1. MgPbN2 (space group P3m1, No. 156), at 12 GPa: PBEsol lowest zone-centre optic mode frequency (negative when imaginary) 84.78 cm-1